DFT results

[DFT-r2SCAN] Ga2Au2Na [C2/m, No. 12]: formation energy = -0.33 eV/atom
[r²SCAN+U] Cr5Sr5O14 [R-3m, No. 166]: formation energy = -2.68 eV/atom
[DFT-PBEsol] Ag3Au5S4 [R-3m]: formation energy = 0.01 eV/atom
[DFT-r2SCAN] Pd2Mn2SbTe [P-4m2, No. 115]: formation energy = -0.48 eV/atom